compound & system & functional & remark & result \\
\hline
β-Si$_3$N$_4$(0001) (NH$_2$: 6.0 nm⁻², NH: 6.0 nm⁻²) & band of the antisymmetric N-H stretch of hydrogen-bonded NH2 bonded to Si (one mode per cell) at the reacting site before the step N-MoCl4* + NH3 → N-MoCl3(NH2)* + HCl (earlier: MoCl5 binds at N-H and loses Cl as HCl; one surface proton had also moved), simulation cell of 1.5 nm² & PBEsol & not checked against measurements & IR intensity per cell with the field normal to the surface 39 km/mol \\
bare Si(001)-2×1 & band of the rock of AsH2 bonded to Si (one mode per cell) at the reacting site after the step AsH3(g) → AsH2* + H* (at neighbouring atoms of two dimers in one row (bare Si and bare Ge)), simulation cell of 2.4 nm² & PBEsol & not checked against measurements; the product may have lower forms & IR intensity per cell with the field normal to the surface 2.4 km/mol \\
AlN(10-10), with one NH2 on each top Al and one H on each top N & band of the C-H stretch of CH3 bonded to N (the highest in wavenumber of 3 such; 3 modes per cell) at the reacting site after the step N-H* + Hf(NMe2)4 → N-Hf(NMe2)3* + HNMe2, 0.9 nm² cell & PBEsol & not checked against measurements; the product may have lower forms & IR intensity per cell with the field normal to the surface 2.1 km/mol \\
otherwise H-covered Ge(110) & band of the Ge-Si stretch of SiH3 bonded to Ge (one mode per cell) at the reacting site after the step SiH4(g) → SiH3* + H* (at two bonded surface atoms (bare Ge and bare Ge)), 1.4 nm² cell & PBEsol & not checked against measurements; the product may have lower forms & IR intensity per cell with the field normal to the surface 0.0 km/mol \\
α-cristobalite SiO$_2$(101) surface with 4.9 single silanol groups per nm² & band of the bend of OH bonded to Si (the higher in wavenumber of 2 such; one mode per cell) at the reacting site after the step O-H* + SiH3(NiPr2) → O-SiH3* + HNiPr2, simulation cell of 1.6 nm² & PBEsol & not checked against measurements; the product may have lower forms; less sure, as it couples to atoms that were held; rough, from few k-points & I$_{IR}$ per cell (in-plane, x + y) 39 km/mol \\
hydroxylated wurtzite ZnO(0001) slab carrying 5.6 bridging OH groups per square nanometer & band of the Zn-O stretch of O bonded to Mo and Zn (mixed with the skeletal bend at Mo bonded to Cl and four O; one mode per cell) at the reacting site after the step O-H* + MoO2Cl2 → O-MoO2Cl* + HCl, simulation cell of 1.1 nm² & rev-vdW-DF2 & not checked against measurements; the slab has an unscreened polarization field; the product may have lower forms & IR intensity per cell with the field normal to the surface 13 km/mol \\
(1$\bar{1}$02)-oriented α-Al$_2$O$_3$ with a hydroxylated surface (4.1 terminal and 4.1 bridging OH sites/nm²) & band of the bend of OH bonded to three Al (the higher in wavenumber of 2 such; 5 modes per cell), simulation cell of 1.2 nm² & PBEsol & not checked against measurements; rough, from few k-points & I$_{IR}$ per cell (in-plane, x + y) 2500 km/mol \\
4H-SiC(0001):H (1 H per top Si) & band of the antisymmetric Mo-O stretch of O bonded to Mo (one mode per cell) at the reacting site after the step Si-H* + MoO2Cl2 → Si-MoO2Cl* + HCl, simulation cell of 1.0 nm² & rev-vdW-DF2 & not checked against measurements; the product may have lower forms & IR intensity per cell with the field normal to the surface 0.0 km/mol \\